compound	system	functional	remark	d$_{min}$(H–Co), adsorbate H to surface Co [angstrom]	d$_{min}$(H–Si), adsorbate H to surface Si [angstrom]
H adatom on Cl-precovered, Si-terminated CoSi$_2$(111) (9.0 Cl/nm²)	supercell area of 1.12 nm²	rev-vdW-DF2	the surface itself rearranges; may include a further rebuilding of the surface	1.53	1.76